formula & symmetry & theory & result \\
\hline
La$_2$Ir$_4$ZnGe$_3$ & #115 & r²SCAN & lattice constant a 4.245 Å; lattice constant c 10.34 Å \\
Ag2HfS2Te & C2/m & r²SCAN & volume 25.7 Å³ per atom \\